First-principles data

r²SCAN run on orthorhombic Cd4 Hg1 S1 Se4 (Imm2, no. 44) finished: enthalpy of formation = -0.66 eV per atom
PET-OMAD-S (machine-learned potential) run on cubic Ir1 Mg1 Ti2 (Fm-3m, no. 225) finished: enthalpy of formation = -0.35 eV per atom
GGA-PBEsol run on orthorhombic Al2 Ga1 N4 Y1 (Pmm2, no. 25) finished: enthalpy of formation = -1.13 eV per atom
OFR2 run on tetragonal Ga2 V2 Y1 (I4/mmm, no. 139) finished: enthalpy of formation = -0.32 eV per atom
HSE run on cubic Au1 Mg2 Rh1 (Fm-3m, no. 225) (remark: doubtful: it includes the strain energy of another functional's geometry) finished: enthalpy of formation = -0.62 eV per atom
HSE run on tetragonal ordered Cd₀.₂₅Mg₀.₇₅O (P-4m2, no. 115) finished: enthalpy of formation = -2.25 eV per atom
MACE-MPA-0 (machine-learned potential) run on MnPd2Pb (Fm-3m) finished: enthalpy of formation = -0.18 eV per atom
GGA-PBEsol run on trigonal C1 Hf6 N1 O1 (P312, no. 149) finished: enthalpy of formation = -1.27 eV per atom
DFT-LDA run on cubic Br6 Rb2 Zr1 (Fm-3m, no. 225) (remark: doubtful: it includes the strain energy of another functional's geometry) finished: enthalpy of formation = -1.91 eV per atom
HSE run on orthorhombic Ir1 Mo1 Rh1 V1 (Pmmm, no. 47) finished: enthalpy of formation = -0.40 eV per atom
DFT-LDA run on rhombohedral As1 O1 Sc2 (R-3m, no. 166) finished: enthalpy of formation = -2.22 eV per atom
r²SCAN run on tetragonal Mo3 Nb1 Ta1 (I4mm, no. 107) finished: enthalpy of formation = -0.16 eV per atom